Computed values

Task: estimate the DFT (r2SCAN) result for neutral antisite Fe on the Ti sublattice (Fe_Ti) (13-fold site) in AlFe2Ti3 (P4/mmm) (24-atom supercell).
Answer: density of states within about 0.4 eV of the Fermi energy 0.650 states/eV per atom, degree of spin polarisation around E_F 8.38 %, total magnetic moment per cell 7.365 Bohr magnetons and maximum spin magnetic moment on a single atom 2.791 Bohr magnetons

Q: What does PET-OMAD-S+D3(BJ) (machine-learned potential) give for In4Se3S (P2/m)?
A: The V/N is 26.8 Å³/atom.